Calculated properties

Compound, Case, Functional, Remark, ⁹¹Zr isotropic hyperfine coupling constant [MHz]
m-zirconium oxide, "Sc on the Zr site neighboring Nb on the Zr site, charge -1, spin 1/2, about C1 symmetry, nucleus: Zr with 7 O at 2.04 to 2.29 Å, 3.41 Å from the atom with the most spin", HSE06, hardly checked against measurements for such a metal; the isotropic part is numerically unsure by about 3 MHz; the isotropic part lacks core polarization, -14.5